When monoclinic Co₂Ni₄Pt₃ in C2/m is calculated with r2SCAN, the mean atomic volume is 13 Å³ per atom.